DFT results

| compound | space group | system | method | remark | result |
|---|---|---|---|---|---|
| Mn3SnC | Pm-3m, #221 | - | MACE-MPA-0 (machine-learned potential) | - | volume 12.4 Å³/atom |
| PdNiSi2 | Pmn21 | +2.4% uniaxial strain along [010], other dimensions held | PBEsol | - | mean distance to the nearest neighbour 2.347 Å; shortest distance from Si to its first shell of neighbours 2.342 Å; longest distance from Si to its first shell of neighbours 2.730 Å |
| lacunar spinel Mo4AlS8 | F-43m, #216 | biaxially strained by -1.5% in the (001) plane | MACE-MPA-0 (machine-learned potential) | - | energy relative to the unstrained cell 3.914 meV/atom; mean in-plane stress, positive in tension -2.337 GPa |
| SrPbZrTiO6 | P4mm, #99 | +1.5% strain applied along the [001] axis | PBEsol | - | lattice constant a 3.972 Å; lattice constant c 8.415 Å; density 6.629 g/cm³; mean distance to the nearest neighbour 2.078 Å; shortest distance from Ti to its first shell of neighbours 1.779 Å; longest distance from Ti to its first shell of neighbours 2.181 Å |
| InGa3AlSb5 | Imm2, #44 | biaxially strained by -2.4% in the (001) plane | PBE+D4 | - | volume 29.5 Å³/atom |
| Ge5Si | P3m1, #156 | biaxially strained by -1% in the (0001) plane | GFN1-xTB (tight binding) | - | volume 23.6 Å³/atom |
| Sn2SSe | P4/mmm, #123 | - | PBE | - | volume 26.5 Å³/atom |
| Al2Se3 | P-3m1, #164 | +2.4% strain applied along the [1-100] axis | PBE+D3(BJ) | doubtful: the gap is so narrow that the bands may be inverted | hole mass (harmonic mean over directions) 0.374 m_e |
| KCaZrNbO6 | F-43m, #216 | - | r2SCAN | doubtful: it includes the strain energy of another functional's geometry | formation energy -3.14 eV/atom |
| Hg3S2Te | P3m1, #156 | - | vdW-DF | - | formation energy -0.22 eV/atom |
| CoNiCuAl3 | Amm2, #38 | - | LDA | - | density of states within about 0.2 eV of the Fermi level 0.430 states/eV per atom |
| CdSrCuO3 | Imm2, #44 | - | PBE | doubtful: it includes the strain energy of another functional's geometry | formation energy -1.35 eV/atom |
| Ta3CN2 | Amm2, #38 | biaxially strained by -0.5% in the (001) plane | PBE | - | lattice constant a 2.921 Å; lattice constant b 9.186 Å; lattice constant c 5.241 Å; density 13.77 g/cm³; mean distance to the nearest neighbour 2.100 Å; shortest distance from Ta to its first shell of neighbours 2.047 Å |
| KFeTiF6 | Imma, #74 | - | PBE+U | - | formation energy -3.17 eV/atom |
| Li2ZrWO6 | P4/m, #83 | - | r2SCAN+rVV10 | doubtful | electron effective mass 0.69 m_e |
| Ba2SrZr3O9 | Cmmm, #65 | - | PBEsol | - | formation energy -3.40 eV/atom |
| NiAl2In | P2/m, #10 | under biaxial strain of +2.4% in the (001) plane, other dimensions fixed | PBE | - | computed band gap 0.00 eV |
| AuAlAsI | R3m, #160 | under biaxial strain of +1.6% in the (0001) plane, other dimensions fixed | HSE06@PBE | - | computed band gap 1.56 eV |
| Co3Ni3Cd2N2 | Pmmm, #47 | +3% strain applied along the [100] axis | PBE | - | computed band gap 0.00 eV |
| Ag3Pt | Pm-3m | +0.75% biaxial strain in the (001) plane | r2SCAN | - | volume 16.7 Å³/atom |
| Li3NbTe3S | R3m, #160 | - | SevenNet-l3i5 (machine-learned potential) | without LO-TO splitting | highest zone-center phonon 444 cm-1 |
| Na4BaS2Br2 | P4/mmm, #123 | lattice parameters set to Na4BaS2I2 values | HSE06@PBE | - | computed band gap 2.98 eV |
| Sn2CO2 | - | atomically thin sheet, under an in-plane biaxial strain of +1.5% | PBE | - | electron affinity 6.10 eV |
| HfCrN2 | P-6, #174 | - | PET-OMat-S (machine-learned potential) | not the ground state | volume 10.7 Å³/atom |